First-principles data

[r2SCAN+rVV10] Sr2InI4Br in I4/mcm: ΔHf = -1.64 eV per atom
[r2SCAN] orthorhombic Ta2N3 in Cmcm: ΔHf = -1.19 eV per atom